DFT results

compound; space group; theory; result
TlHBr2; I4/mcm; TASK; hole eff. mass (directional harmonic avg.) 0.751 m_e
Sr3Au2Sn2; C2/m; r²SCAN; E_form -0.78 eV per atom